Q: What does GW (G0W0@PBEsol) give for sphalerite (zinc sulfide) (under uniaxial strain of -2.4% in the [111] direction, other dimensions fixed)?
A: The calculated band-gap energy is 3.4 eV.
When unstrained ZnS (β, F-43m) is measured, the band gap is 3.6 eV (0 K).